Computed values

According to HSE06 ΔSCF on r2SCAN geometries, a Zn atom (neighbours O at 1.94, 1.98 and 2.03 Å; H at 1.68 Å; nearest metal Zn at 2.90 Å; 1.68 Å from the defect) at an O vacancy holding two H (charge 0; as two H on metals; the missing O was bonded to 4 Zn; nearest metals Zn at 2.0 Å, Zn at 2.1 Å, Zn at 2.4 Å, Zn at 2.8 Å and Zn at 2.9 Å) in amorphous GaZnO_x (Ga/Zn = 1/5) (remark: not checked against measurements; a learned potential made the glass; includes a lasting rearrangement of the glass) has a core-level Zn 2p binding-energy shift (relative to its element's mean in the defect-free film) of 0.70 eV. According to r2SCAN-D4//ωB97X-D3(BJ), the gas-phase dissociation ScH(NEtMe)2 → Sc(NEtMe)2 + H (remark: not checked against measurements) has a bond dissociation energy at 0 K of 3.06 eV. At the PBEsol on HSE06 geometries level, the F_O-La_Zr associate in HZO (HfZrO₄) in Pc, no. 7 (polar orthorhombic phase, Hf and Zr in alternate (001) planes, charge +1, spin 1/2, on the O site with 2 Hf and 1 Zr at a mean 2.11 Å, about C1 symmetry, nucleus: La with 7 O at 2.29 to 2.94 Å and 1 F at 2.47 Å, part of the defect, 2.32 Å from the atom with the most spin) (remark: a lower, rearranged state exists) shows a net spin on the atom (in its Voronoi cell) of 0.036 electrons. At the LAK on r2SCAN geometries level, an In atom (bonded to 6 O at 2.10 to 2.37 Å) in amorphous InGaO_x (In/Ga = 1/1) (undefected host, quenched structure no. 6) (remark: such values missed their lab check, which had only other elements; a learned potential made the glass) shows a quadrupole coupling C_Q of ¹¹⁵In of -187 MHz. According to r²SCAN, an additional magnesium atom in the amorphous Na₂Si₂O₅ matrix (charge q = +2, average of all cells) (remark: a learned potential made the glass) has a Bader charge of Mg (at the start of migration) of 1.75 e, a net spin moment (at the start of migration) of 0.0 μB, a distance from Mg to its nearest atom (at the start of migration) of 1.90 Å and a strain energy of the glass (at the start of migration) of 4.41 eV. According to CCSD(T)//ωB97X-D3(BJ), the gas-phase dissociative ionization e⁻ + GaF3(NHMe2) → GaF3⁺ + HNMe2 + 2 e⁻ (remark: not checked against measurements) has a thermochemical threshold energy at 0 K of 16.09 eV. At the ωB97X-D3(BJ) level, the reactant complex of the gas-phase ligand exchange SiH(CH3)2(N(CH3)2) + Al(CH3)3 → Si(CH3)3(N(CH3)2) + AlH(CH3)2 (singlet) shows a Al-H distance (bond that the reaction forms) of 3.56 Å and a Al-H Mayer bond order (bond that the reaction forms) of 0.00. According to r2SCAN molecular dynamics, the recoil ejection of Cl from the surface of aminated monoclinic HfO2(001), with 3.8 bridging NH2 and 3.8 bridging OH per nm², then modified (added HCl: 1.9 per nm²) (PKA: Cl with 2 Cl–Hf bonds to the surface, depth from topmost atom: 0.96 Å, E_PKA = 6.975 eV, direction: outward normal, cell: 1.06 nm², temperature: 0 K, one trajectory) has a magnetic moment within the Cl's atomic spheres (at 8.68 fs) of 0.00 μB, a magnetic moment within the Cl's atomic spheres (at 17.68 fs) of 0.00 μB, a magnetic moment within the Cl's atomic spheres (at 26.68 fs) of 0.00 μB, a magnetic moment within the Cl's atomic spheres (at 35.68 fs) of 0.00 μB, a magnetic moment within the Cl's atomic spheres (at 46.18 fs) of 0.00 μB and a magnetic moment within the Cl's atomic spheres (at 55.18 fs) of 0.00 μB. According to RPBE, the Co_Si substitutional defect at the (131) twin boundary in C54-type TiSi₂ (one impurity atom per 0.73 nm², a being the shortest cell edge and c the longest) (remark: not checked against measurements) has a Rice-Wang change in the work of separation per solute atom (negative if embrittling) (solute at its most stable site on either fracture surface) of 0.47 eV. According to r2SCAN+rVV10, t-PbTiO₃(001) (space group P4mm) between Ru-terminated RuAl(001) electrodes in short circuit (16 cation planes, TiO₂/PbO terminated (bottom/top), CsCl-type RuAl electrodes strained to the film, abrupt monodomain model, P pointing toward the top interface, planes counted from the interface P points away from) (remark: not checked against measurements; the electrode is strained by up to 8.0%) has an out-of-plane polar cation-anion offset in cation plane 7 of 0.33 Å, an out-of-plane polar cation-anion offset in cation plane 8 of 0.45 Å, an out-of-plane polar cation-anion offset in cation plane 9 of 0.33 Å, an out-of-plane polar cation-anion offset in cation plane 10 of 0.46 Å, an out-of-plane polar cation-anion offset in cation plane 11 of 0.33 Å and an out-of-plane polar cation-anion offset in cation plane 12 of 0.46 Å. According to HSE, a Se_O center in baddeleyite (zirconium dioxide) (charge +3, spin 1/2, on the O site with 3 Zr at a mean 2.09 Å, about C1 symmetry, nucleus: O with 3 Zr at 2.07 to 2.18 Å, 2.49 Å from the atom with the most spin) (remark: this charge is never the stable one) has a net p spin on the atom (in its PAW sphere) of 0.113 electrons. At the transition-state theory on r2SCAN+rVV10 level, the reaction O-Cr(acac)2* + H2O → O-Cr(OH)(acac)* + Hacac (co-reactant's ligand exchange; following O-H* + Cr(acac)3 → O-Cr(acac)2* + Hacac; the grafted Cr is bonded to one O and one OH of the surface) on α-cristobalite SiO₂(101) with single silanols (one OH per surface Si) at 4.9 per nm² (lateral cell area of 1.63 nm²) (remark: this method missed its lab check on barriers; a lower path may exist; the products lie above the transition state; the saddle may be that of another motion) shows a log10 of the rate of crossing the barrier in s⁻¹ (from the gas at 1 Torr, per free site, 100 °C) of -2.6, a log10 of the rate of crossing the barrier in s⁻¹ (from the gas at 1 Torr, per free site, 200 °C) of -1.7, a log10 of the rate of crossing the barrier in s⁻¹ (from the gas at 1 Torr, per free site, 300 °C) of -1.2, a log10 of the rate of crossing the barrier in s⁻¹ (from the gas at 1 Torr, per free site, 400 °C) of -0.7, a log10 of the rate constant of crossing the barrier in s⁻¹ (from the adsorbed state, 100 °C) of -2.4 and a log10 of the rate constant of crossing the barrier in s⁻¹ (from the adsorbed state, 200 °C) of 0.8. At the RPBE at r2SCAN's lattice level, the Be_Al-O_As associate in aluminum arsenide (AlAs) (charge 0, C3v symmetry, local vibrational mode: the 3rd highest of 7) (remark: may lie within the host's longitudinal optical band) shows a harmonic wavenumber (64-site cell, one k-point) of 409 cm-1. At the RPBE//r2SCAN+rVV10 level, the ligand transfer F* + Si(CH3)4 → CH3* + SiF(CH3)3, which hands CH3 to a top Ga atom (originally bonded to 5 F) on a-GaF₃ (A = 1.39 nm² per surface cell) (remark: not checked against measurements; one site of one small amorphous model) shows an adsorption energy before reaction (negative if bound) of 0.26 eV, a reaction energy (from the separated reactants to the adsorbed products, before desorption) of 0.36 eV and a reaction energy (from the separated reactants to the separated products, in the surface's lowest form found) of -1.27 eV. At the transition-state theory on r2SCAN+rVV10 with PBEsol's prefactor level, Mo/V(110), single adatom at a close-packed step (remark: this method missed its lab check on barriers; the adatom is metastable, as it's lower once it enters or rearranges the surface; the program warned about an electronic state) shows a rate per path of hopping along the step's foot (25 °C) of 1.4e+08 s⁻¹, a rate per path of hopping along the step's foot (100 °C) of 9.6e+08 s⁻¹, a rate per path of hopping along the step's foot (250 °C) of 8.7e+09 s⁻¹ and a rate per path of hopping along the step's foot (400 °C) of 3e+10 s⁻¹. According to r²SCAN, the N_O-v_Al associate in rhombohedral perovskite LAO (charge +2, C1 symmetry, local vibrational mode: the highest of 3 found about its light atoms) has a share of the mode's kinetic energy (on the defect's N) of 0.51, a share of the mode's kinetic energy (on an O 1.26 Å from the defect's N) of 0.32, a share of the mode's kinetic energy (on an O 1.27 Å from the defect's N) of 0.16 and an angle of the motion from the c axis (for the defect's N) of 79 degrees.